Ti3Co (P4/mmm) by vdW-DF-C09 (remark: doubtful: the smearing may have much effect on the result) -> largest spin moment on one atom 0.001 μB
RhRu (P-3m1) by DFT-PBE -> resistivity times mean free path, ρλ (in the basal plane) 4.431 10⁻¹⁶ Ω m², resistivity times mean free path, ρλ (along c) 6.333 10⁻¹⁶ Ω m²